Simulation summary

AgCu2VO4 (31-2) surface (space group C2/c) / r2SCAN meta-GGA / surface energy σ: 0.54 J m⁻²